Computed values

Crystal	Symmetry	System	Method	Remark	Result
ordered Hf0.25Zr0.75WAg	No. 107	-	DFT-r2SCAN	-	electronic DOS in a window of about ±0.4 eV centered on the Fermi energy 0.500 states/eV per atom; excess enthalpy over a mechanical mixture of P4/nmm HfWAg and P4/nmm ZrWAg 3.966 meV per atom
strontium palladium bismuth antimonide Sr3Pd4Bi2Sb2	No. 164	neutral Pd-site vacancy (3-fold site), calculated in a cell of 44 atoms	DFT-r2SCAN	-	electronic DOS in a window of about ±0.4 eV centered on the Fermi energy 0.326 states/eV per atom
intermetallic LaZn4	No. 63	(110) slab, 15.9 Å slab	DFT-HSE06	-	calculated energy gap 0.00 eV
ordered Cd0.2Hg0.8Te	No. 44	-	DFT-r2SCAN	-	volume per atom 35.5 Å³ per atom
Mg2La4HgSn	Pmmm	-	HISS	-	volume per atom 30.9 Å³ per atom
ordered BaIn3.5Al0.5	No. 21	Pb atom occupying an In lattice site (site 1 of 5), 1 of 21 replaced	SevenNet-0 (machine-learned potential)	-	ΔE_sub 0.02 eV
Fe4Ca4P4CN3	No. 107	-	r²SCAN+rVV10	-	electronic DOS in a window of about ±0.4 eV centered on the Fermi energy 0.398 states/eV per atom; excess enthalpy over a mechanical mixture of P4/nmm CaFePN and P4/nmm CaFePC 8.568 meV per atom
Cu7Zn2	-	(10-10) film, about 12 Å thick	rev-vdW-DF2	-	work function 4.97 eV
Ag2In3Bi	Fmm2	(110) surface, 9.9 Å film	DFT-HSE06	doubtful: it includes the strain energy of another functional's geometry	surface formation energy 0.48 J m-2
cesium thallium manganese chloride Cs2TlMnCl6	No. 225	neutral Cl-site vacancy, calculated in a cell of 40 atoms	DFT-r2SCAN	-	electronic DOS in a window of about ±0.4 eV centered on the Fermi energy 0.135 states/eV per atom; spin polarization near the Fermi level 96.27 %; net spin magnetization integrated over the cell 17 μB; largest atomic spin magnetic moment 4.243 μB
Zr2Ti2Al3	Cmmm	-	DFT-r2SCAN	-	volume per atom 17.9 Å³ per atom
In2Al2GaBP6	No. 8	-	PET-MAD-S 1.6+D3(BJ) (machine-learned potential)	-	isotropic shear modulus μ (Hill approximation) 47.01 GPa; VRH-averaged elastic modulus E 119.0 GPa; highest Γ-point phonon frequency of the simulation cell 657.1 1/cm; polycrystalline Poisson's ratio ν (Hill average) 0.266; empirical Vickers hardness estimate 7.098 GPa; longitudinal sound velocity v_l (polycrystalline) 6.245 km/s
V3WCo4Ge4	Pm	-	MACE-MPA-0 (machine-learned potential)	-	volume per atom 13.0 Å³ per atom
beryllium zinc sulfide BeZnS2	No. 33	(100) slab, 12.4 Å slab	DFT-HSE06	-	valence band maximum below the vacuum level 6.86 eV
Mn2Sr2OSe2F2	No. 139	S atom occupying a Se lattice site, 1 of 8 replaced	DFT-r2SCAN	-	lattice parameter a 4.123 Å; cell length c 18.88 Å; average nearest-neighbor distance at the 4-coordinate dopant site 2.706 Å; relative change in volume per atom -0.783 %
intermetallic Sc2CuGa3	No. 156	(11-20) slab, 6.3 Å slab	DFT-r2SCAN	-	work function 4.17 eV